Computed values

hexagonal N13Nb12 (P63/m, #176) was studied in DFT (r2SCAN), where its density equals 7.89 g/cm³, its energy above competing phases equals 53 meV/atom, its cohesive energy equals 6.85 eV/atom and its states at Fermi level equals 0.26 per eV per atom.
monoclinic CuO (C2/c) was studied in r2SCAN+U+rVV10, where its density equals 6.42 g/cm³ and its energy above competing phases equals 5 meV/atom. Experimentally, CuO (C2/c) has a density of 6.45 g/cm³ (monoclinic, 293 K).
Within DFT (r2SCAN), hexagonal Au2BeMg3Pt3 (P-62m, #189) is found to have a density of 12.79 g/cm³, an energy above competing phases of 21 meV/atom and a states at Fermi level of 0.26 per eV per atom.
tetragonal Hf3PoTeTi (P4mm, #99) was studied in DFT (LDA), where its density equals 11.17 g/cm³, its energy above competing phases equals 46 meV/atom and its states at Fermi level equals 0.74 per eV per atom.
triclinic N32Sr24UW7 (P1, #1) (no spin) was studied in r2SCANh, where its density equals 5.66 g/cm³.
cubic Ba2O6RuTa (Fm-3m, #225) was studied in DFT (r2SCAN), where its density equals 8.13 g/cm³, its energy above competing phases equals 18 meV/atom, its cohesive energy equals 6.28 eV/atom and its states at Fermi level equals 0.37 per eV per atom.
Na2ZnB2O5 (P-1) was studied in DFT (r2SCAN), where its density equals 2.95 g/cm³, its energy above competing phases equals 32 meV/atom and its cohesive energy equals 5.25 eV/atom.
Within DFT (r2SCAN), cubic N3Nb2 (Ia-3, #206) is found to have a density of 6.48 g/cm³, an energy above competing phases of 85 meV/atom, a cohesive energy of 6.50 eV/atom and a states at Fermi level of 0.53 per eV per atom.